Crystal; Space group; System; Theory; Linear thermal expansivity α averaged over 300–1200 K in MD with a foundation potential [ppm/K]
Cs2Mg3SnP4; Ibam; temperature: 1200; PET-MAD, by classical dynamics; 22.9
Y3Rh2Si3; Cmcm; temperature: 1200; PET-MAD, by classical dynamics; 11.6
Ce3O2Se3; I4/mmm; temperature: 1200; PET-OMat, by classical dynamics; 17.6
orthorhombic Sc₃Sb₂Se; #71; temperature: 1200; PET-MAD, by classical dynamics; 14.5